DFT results

compound; symmetry; case; functional; remark; result; measured
SnPt2S4Se2; P3m1; -; HSE06+D3(BJ); -; theoretical band gap 0.8 eV; -
KPN2; Fd-3m; -; DFT-HSE06; -; theoretical smallest direct gap 3.918 eV; -
Hf4InGeN2; P-6m2; lattice parameters set to Hf4InSnN2 values; DFT-PBEsol; -; "resistivity from phonons at 300 K (in the basal plane) 23.57 μΩ cm; resistivity from phonons at 300 K (along c) 50.92 μΩ cm; electron-phonon coupling constant λ 0.460; electrons' mean free path at 300 K 5.760 nm"; -
BaCd5 intermetallic; P6/mmm; lattice parameters set to BaAg5 values; DFT-PBEsol; -; "Drude plasma energy (mean over directions) 5.048 eV; Drude plasma energy (in the basal plane) 4.707 eV; Drude plasma energy (along c) 5.669 eV; resistivity times mean free path, ρλ (mean over directions) 15.27 10⁻¹⁶ Ω m²; resistivity times mean free path, ρλ (in the basal plane) 16.79 10⁻¹⁶ Ω m²; resistivity times mean free path, ρλ (along c) 12.92 10⁻¹⁶ Ω m²"; -
CaNbNO2; I4cm; -; DFT-r2SCAN; -; highest zone-centre vibration of the computed cell 934.6 cm⁻¹; -
Hf2ZrSe3Te3; P31m; -; HISS+SOC; doubtful: it includes the strain energy of another functional's geometry; energy of mixing from ZrSeTe and HfSeTe in the P3m1 structure -0.076 meV/atom; -
lanthanum zinc silicide LaZnSi; P6_3/mmc; -; MACE-MPA-0 (machine-learned potential); without LO-TO splitting; highest zone-center phonon 286 cm⁻¹; -
BaMg2AgGa intermetallic; I4mm; -; r2SCAN+D3(BJ)-ATM; -; density of states within about 0.2 eV of the Fermi level 0.646 states/eV per atom; -
LaIrGa5 intermetallic; P4/mmm; -; vdW-DF2; -; density of states within about 0.2 eV of the Fermi level 0.422 states/eV per atom; -
zirconium vanadium boride ZrVB4; P6/mmm; superlattice with a 2 + 2 repeat; DFT-r2SCAN; -; theoretical band gap 0.0 eV; -
ordered CuHgScTe0.5S2.5; P1; -; r2SCAN+D3(BJ)+SOC; -; volume 23 Å³ per atom; -
lithium cadmium gallium sulfide LiCd2GaS4; I-42m; +3% (001) biaxial strain; HSE03; -; theoretical band gap 2.8 eV; -
ordered Hg0.2Zn0.8S; I-4; +1.6% biaxial strain in (001), no Poisson relaxation; DFT-HSE06; -; theoretical smallest direct gap 2.426 eV; -
TlIn4Br3I2; C2/m; -; DFT-r2SCAN; -; "mean electronic relative permittivity 5.697; long-wavelength refractive index (mean over directions) 2.387"; -
tungsten titanium carbide WTi2C3; Amm2; -; HSE12s; -; density of states within about 0.2 eV of the Fermi level 0.399 states/eV per atom; -
hafnium zirconium tin sulfide Hf2ZrSnS8; C2/m; -; SOGGA; doubtful: it includes the strain energy of another functional's geometry; formation energy -1.2 eV per atom; -
TiSiC2; P63mc; -1.5% biaxial strain in the (10-10) plane; DFT-HSE06; -; theoretical smallest direct gap 1.677 eV; -
GeBi2Te4; R-3m; -; rVV10; -; formation energy -0.2 eV per atom; formation enthalpy = -149.8 kJ/mol (298 K, EMF)
Rb4AuI2Cl; P2/m; -; MGGAC; doubtful; electron effective mass 0.86 electron masses; -
BeZn5Te6; P3m1; -; DFT-r2SCAN; -; volume 28 Å³ per atom; -
4H-SiC; P63mc; +1.6% uniaxial strain along [11-20]; MEAM (force field); -; "energy relative to the unstrained cell 2.958 meV/atom; uniaxial stress, positive in tension 5.713 GPa"; -
TaMo2N3; R32; -; DFT (LDA); -; density of states within about 0.4 eV of the Fermi level 0.506 states/eV per atom; -
indium gallium aluminum phosphide InGa2Al3P6; P3m1; -; DFT-PBEsol; -; theoretical smallest direct gap 1.098 eV; -
Al2Ga2P3As; P3m1; -; MACE-MPA-0 (machine-learned potential); -; lowest optical phonon at the zone centre (negative if imaginary) 65.73 cm⁻¹; -
TaNbCuNi; P4mm; -; DFT (LDA); -; volume 14 Å³ per atom; -
nickel aluminum silicide Ni2AlSi; Fm-3m; -; TM; -; "density of states within about 0.2 eV of the Fermi level 0.290 states/eV per atom; mean Fermi velocity 8.034 10⁵ m/s"; -
KGaPH; P3m1; -; DFT-HSE06; -; theoretical band gap 2.7 eV; -
strontium bismuth oxide Sr2Bi2O7; Imma; +0.5% (010) biaxial strain; DFT-HSE06; -; "theoretical smallest direct gap 1.865 eV; energy relative to the unstrained cell 0.481 meV/atom; mean in-plane stress, positive in tension 1.031 GPa"; -
CsCl-type PdAl; -; -; PET-MAD-S 1.6 (machine-learned potential); -; volume 14 Å³ per atom; -
AsP3O4F4; P1; -; HSE06+D3(BJ); doubtful: it relaxed to a cell whose proportions differ from the given one's by over 8%; theoretical smallest direct gap 5.342 eV; -
Mn2CoGa intermetallic; F-43m; +1.6% (111) biaxial strain; DFT-PBEsol; doubtful; volume 12 Å³ per atom; -
Sb4Se3; R-3m; under uniaxial strain of -2% in the [1-100] direction; rev-vdW-DF2; -; "energy relative to the unstrained cell 1.991 meV/atom; uniaxial stress, positive in tension -1.055 GPa"; -